We ran PBE on MgSnN2 (I-42d) and found that its cell volume per atom is 14.3 Å³ per atom.

We ran rev-vdW-DF2 on monoclinic GaB3N3As (Cm) (under 4 GPa pressure) (remark: doubtful: the gap is so narrow that the bands may be inverted) and found that its mh* (harmonic average over directions) is 0.388 mₑ.